Computed values

| Crystal | Theory | Remark | Result |
|---|---|---|---|
| TiO$_{2}$ (101) [I4$_{1}$/amd] with a marcasite-type NiSb$_{2}$ (010) overlayer | r²SCAN+rVV10 | this method failed a lab check: work of separation | work of separation 0.42 J/m² |
| tetragonal BaSrTi$_{2}$O$_{6}$ (110) [perovskite (100)] with a cubic MnSe (100) overlayer | r²SCAN+rVV10 | - | work of separation 1.13 J/m²; shortest distance across 2.14 Å; interface dipole 0.67 eV |
| interface between Pb (111) and TiAl-terminated antiperovskite-structured Ti$_{3}$AlC (001) | r²SCAN+rVV10 | this method failed its lab check | work of separation 1.72 J/m²; work of adhesion (at most twice the metal's surface energy) 0.93 J/m²; contact angle 0 degrees |
| P63mc CdS(10-10) on P-4m2 CdZnTe2(100) [zincblende (110)] | r²SCAN+rVV10 | - | work of separation 0.31 J/m²; shortest distance across 2.66 Å; interface dipole 0.34 eV |
| Fm-3m LaS(100) on R-3m CuGaO2(01-12) | r²SCAN+rVV10 | this method failed a lab check: work of separation | work of separation 1.15 J/m² |
| rhombohedral CuAlO$_{2}$ (01-12) with an orthorhombic BaZnF$_{4}$ (010) overlayer | r²SCAN+rVV10 | - | work of separation 0.98 J/m²; shortest distance across 1.89 Å; interface dipole -1.43 eV |
| P4/nmm ZrSiS(001) on P63/mmc TaS2(0001) | r²SCAN+rVV10 | - | work of separation 0.37 J/m²; shortest distance across 3.25 Å; contact potential -1.29 eV |
| AlB2-type ThNi$_{2}$ (10-11) with a tetragonal Nb$_{5}$Si$_{3}$ (100) overlayer | r²SCAN+rVV10 | - | work of separation 3.53 J/m²; shortest distance across 2.24 Å; contact potential 1.04 eV |
| hexagonal AlN (10-10) with a hexagonal GaN (10-10) overlayer | r²SCAN+rVV10 | - | work of separation 4.93 J/m²; shortest distance across 1.87 Å; interface dipole 0.47 eV |
| cubic V$_{3}$Si (110) with a face-centered cubic Rh (110) overlayer | r²SCAN+rVV10 | - | work of separation 6.85 J/m²; shortest distance across 2.31 Å; contact potential 0.65 eV |
| interface between Cu (111) and Si$_{3}$N$_{4}$ (10−10) (β-silicon nitride type) | r²SCAN+rVV10 | this method failed its lab check | work of separation 2.02 J/m²; work of adhesion (at most twice the metal's surface energy) 2.02 J/m²; contact angle 85 degrees |
| rock-salt NiO (100) with an orthorhombic RuP$_{2}$ (101) overlayer | r²SCAN+rVV10 | - | work of separation 1.39 J/m²; shortest distance across 2.35 Å; interface dipole 0.76 eV |
| hexagonal Sc$_{2}$O$_{2}$S (0001) with an orthorhombic Zn$_{2}$SnO$_{4}$ (101) [spinel (111)] overlayer | r²SCAN+rVV10 | - | work of separation 1.26 J/m²; shortest distance across 1.83 Å; interface dipole -1.32 eV |
| monoclinic BeP$_{2}$ (11-1) with a body-centered cubic Nb (110) overlayer | r²SCAN+rVV10 | this method failed a lab check: work of separation | work of separation 2.58 J/m² |
| orthorhombic La$_{2}$TiO$_{5}$ (001) with an orthorhombic Bi$_{2}$SiO$_{5}$ (110) overlayer | r²SCAN+rVV10 | - | work of separation 1.64 J/m²; shortest distance across 1.96 Å; interface dipole 0.45 eV |
| P63/mmc WS2(0001) on Pmmm KAuO2(001) | r²SCAN+rVV10 | - | work of separation 0.29 J/m²; shortest distance across 3.16 Å; interface dipole 2.63 eV |